DFT results

We ran PET-OMAD-S (machine-learned potential) on tetragonal zirconium tantalum vanadium germanide (ZrTaV₂Ge₂) (space group No. 99) and found that its lowest optical-branch frequency at the BZ center (negative for an imaginary mode) is 95.28 cm-1.
When TiNi2 (space group Cmcm) is calculated with HSE06, the lowest optical-branch frequency at the BZ center (negative for an imaginary mode) is 60.49 cm-1.
When B4N2PAs (space group R3m) is calculated with GFN1-xTB (tight binding), the lowest optical-branch frequency at the BZ center (negative for an imaginary mode) is 136.8 cm-1.
When orthorhombic ordered Ta₀.₅Nb₀.₅Sb (space group No. 25) is calculated with r²SCAN, the lowest optical-branch frequency at the BZ center (negative for an imaginary mode) is 51.62 cm-1.